Task: estimate the DD-PBE0 on HSE06 geometries result for a Lu-for-Hf substitution complexed with a Ta-for-Hf substitution in monoclinic hafnium(IV) oxide (space group P2_1/c) (charge -1, spin 1/2, about C1 symmetry, nucleus: Lu with 7 O at 2.15 to 2.35 Å, part of the defect, 3.3 Å from the atom with the most spin) (remark: the isotropic part lacks core polarization).
Answer: isotropic ¹⁷⁵Lu hyperfine coupling a 13.0 MHz and axial ¹⁷⁵Lu hyperfine coupling b (A∥ = a + 2b) 0.70 MHz